DFT results

Formula; Space group; Case; Functional; Remark; Result
manganese thiogallate (MnGa₂S₄); -; freestanding sheet, +2.25% in-plane biaxial strain; PET-OMat-S (machine-learned potential); -; "strain energy E_s 6.521 meV/atom; mean in-plane stress (σ_xx + σ_yy)/2 (negative in compression) 2.607 N/m"
ZnSiO3; Imm2; -1.2% uniaxial strain along [100]; SevenNet-l3i5+D3(BJ) (machine-learned potential); -; "strain energy E_s 1.508 meV/atom; uniaxial tensile stress (negative in compression) -4.583 GPa"
Hf₄CN₃; Cmmm, orthorhombic; +1.5% [010] uniaxial strain, lateral dimensions fixed; PET-OMat-S (machine-learned potential); -; "strain energy E_s 3.907 meV/atom; uniaxial tensile stress (negative in compression) 6.812 GPa"
rutile titanium dioxide; P4₂/mnm, tetragonal; -0.75% strain applied along the [001] axis; HSE06; doubtful: it includes the strain energy of another functional's geometry; strain energy E_s 1.167 meV/atom
Ti₄CN₃; Cmmm, orthorhombic; +2% biaxial strain parallel to (001), zero out-of-plane strain; CHGNet 0.3.0 (machine-learned potential); -; "strain energy E_s 14.02 meV/atom; average in-plane normal stress (+ tensile, − compressive) 10.50 GPa"
Ba2TiSnO6; P4/mmm; -1% biaxial strain in the (001) plane; PBEsol; -; "strain energy E_s 2.822 meV/atom; average in-plane normal stress (+ tensile, − compressive) -3.463 GPa"
yttrium orthoaluminate (YAlO₃); R32, rhombohedral; +1.2% strain applied along the [11̄00] axis; PBEsol; -; "strain energy E_s 1.108 meV/atom; uniaxial tensile stress (negative in compression) 2.621 GPa"
Y₃Ru; Pnma, orthorhombic; ε_biax = -3% in the (001) plane; PBEsol; -; "strain energy E_s 16.39 meV/atom; average in-plane normal stress (+ tensile, − compressive) -3.377 GPa"
RuAu4; R-3m; +0.75% biaxial strain in the (0001) plane; PBE; doubtful; strain energy E_s 1.408 meV/atom
CoO; R3m; -1% biaxial strain in the (0001) plane; MACE-MPA-0 (machine-learned potential); doubtful; "strain energy E_s 1.996 meV/atom; average in-plane normal stress (+ tensile, − compressive) -2.654 GPa"
Ge₂Sb₂Se₂Te₃; Cm, monoclinic; ε_biax = +0.75% in the (100) plane; SevenNet-l3i5 (machine-learned potential); -; "strain energy E_s 0.804 meV/atom; average in-plane normal stress (+ tensile, − compressive) 0.563 GPa"
GeSc₂Se₂Te₂; I4̄m2, tetragonal; ε_biax = -1.6% in the (001) plane; PET-OMat-S (machine-learned potential); -; "strain energy E_s 6.329 meV/atom; average in-plane normal stress (+ tensile, − compressive) -2.453 GPa"
delafossite CuInO2; R-3m; +0.75% biaxial strain in the (11-20) plane; PBE; -; "strain energy E_s 1.251 meV/atom; average in-plane normal stress (+ tensile, − compressive) 1.814 GPa"
PbCdS2O6; Pm; +3% uniaxial strain along [001]; PBEsol; -; "strain energy E_s 1.092 meV/atom; uniaxial tensile stress (negative in compression) 1.000 GPa"
inverse Heusler Mn₂CoAl; -; +2.4% biaxial strain parallel to (001), zero out-of-plane strain; MACE-MPA-0 (machine-learned potential); -; "strain energy E_s 10.92 meV/atom; average in-plane normal stress (+ tensile, − compressive) 5.886 GPa"
tungsten disulfide (WS₂); P6₃/mmc, hexagonal; +2.4% biaxial strain parallel to (0001), zero out-of-plane strain; r²SCAN+D3(BJ)-ATM; -; "strain energy E_s 19.51 meV/atom; average in-plane normal stress (+ tensile, − compressive) 6.828 GPa"